First-principles data

With hybrid DFT (HSE06), we obtain for Pca21-phase HfO₂ doped with 6.25% Gd and 6.25% Sc (cation-site basis) and containing 3.12% compensating O vacancies (O-site basis) (zero external stress, random alloy modelled by one Hf₂₈Gd₂Sc₂O₆₂ SQS) (remark: not checked against measurements) a mean optical permittivity of 4.33. With CCSD(T)//ωB97X-D3(BJ), we obtain for dissociative ionization of gas-phase WOF by electron impact to give WO⁺ + F + 2e⁻ (remark: not checked against measurements) a thermochemical threshold energy at 0 K of 13.69 eV. Calculations on a surface Ti atom (bonded to 3 O, and to 2 F of the adsorbate; 1.0 Å above the adsorbate-free surface's top heavy atom) beside reacted F2 (split into 2 × F (on Ti)) on TiN(111), with a full layer of O in the places of the next N, and H on one O in three (coverage 1.08 per nm²) with r²SCAN+rVV10 (remark: an idealized termination; other products may be lower) yield a shortest bond length Ti-O of 1.84 Å, a longest bond length Ti-O of 2.28 Å, a shortest bond length Ti-F (to the adsorbate) of 1.80 Å and a longest bond length Ti-F (to the adsorbate) of 1.81 Å. Calculations on the aqueous cleavage of the Ti-N bond of Ti(OOH)(OH)2-NHTi(OH)3 (a cluster model of titanium nitride in peroxide) by H2O2 (keeping its O-O bond) (extra explicit waters: 3, etchant: 1 M, path: new group binds to the metal first) with ωB97M-V/SMD//B3LYP-D4 (remark: this method missed its lab check; the metal has fewer neighbors than in many solids, so may react far more easily than its film; the metal may hold too few waters; ωB97M-V's barriers on metals are below measured ones; forms with a further bridge, which can be much lower, were left out) yield a Gibbs energy barrier at 25 °C (largest rise from the reactants or any minimum reached first) of 54.2 kJ/mol and a log10 of the Eyring rate per bond in s⁻¹ (25 °C, 1 mol/L of etchant) of 3.3.